First-principles data

formula, space group, case, method, result
LiPdSb, #194, -, r²SCAN, density 7.31 g/cm³; energy above competing phases 29 meV/atom; cohesive energy 3.32 eV/atom; states at Fermi level 0.34 per eV per atom
Zr₂CTe, #194, -, r²SCAN, density 7.33 g/cm³; energy above competing phases -29 meV/atom; cohesive energy 6.37 eV/atom; states at Fermi level 0.21 per eV per atom
Co2Sn3S3, R-3, -, r²SCAN, density 6.29 g/cm³; energy above competing phases -15 meV/atom; cohesive energy 3.91 eV/atom
HgZn2S3, Cc, -, r²SCAN+rVV10, density 5.59 g/cm³; energy above competing phases 21 meV/atom; cohesive energy 2.93 eV/atom
Pt₁₆O₃₁, #8, no spin, r²SCAN, density 11.75 g/cm³; cohesive energy 4.39 eV/atom
Mn₃Pd₇, #12, -, r²SCAN, density 10.15 g/cm³; energy above competing phases 8 meV/atom; cohesive energy 4.25 eV/atom; states at Fermi level 0.52 per eV per atom
Y3GaN, Pm-3m, -, r²SCAN+rVV10, density 5.52 g/cm³; energy above competing phases -16 meV/atom; cohesive energy 5.33 eV/atom; states at Fermi level 0.37 per eV per atom
HfTiCu, #129, -, r²SCAN, density 9.55 g/cm³; energy above competing phases 11 meV/atom; cohesive energy 5.12 eV/atom; states at Fermi level 0.48 per eV per atom